{"compound": "surface reaction SiCl* + H* → HCl* + Si* on the Ru(0001) surface", "method": "RPBE//rev-vdW-DF2", "remark": "not checked against measurements", "reaction energy (each species adsorbed separately) [eV]": 1.84}
{"compound": "InGaZnO4 with an amorphous structure", "system": "Ga atom (bonded to 4 O at 1.80 to 1.85 Å) (the higher in coupling of 2 such), undefected host, quenched structure no. 5", "method": "HSE06 on r2SCAN geometries", "remark": "such values missed their lab check; a learned potential made the glass", "quadrupole coupling C_Q of ⁷¹Ga [MHz]": 15.1}